formula	symmetry	system	method	remark	⁹¹Zr anisotropic hyperfine coupling constant b (A∥ = a + 2b) [MHz]
monoclinic ZrO2	-	Zr-site Tc (TcZr), charge 0, spin 3/2, about C1 symmetry, nucleus: Zr with 7 O at 2.06 to 2.29 Å, 3.36 Å from the atom with the most spin	PBEsol on HSE06 geometries	hardly checked against measurements for such a metal; the isotropic part lacks core polarization	-0.56
ordered Hf0.5Zr0.5O2	Pc, #7	Mg–La complex (MgHf–LaHf), polar orthorhombic phase, Hf and Zr in alternate (001) planes, charge 0, spin 1/2, about C1 symmetry, nucleus: Zr with 7 O at 2.05 to 2.27 Å, 2.09 Å from the atom with the most spin	DD-PBE0 on HSE06 geometries	a lower, rearranged state exists; the isotropic part lacks core polarization	0.46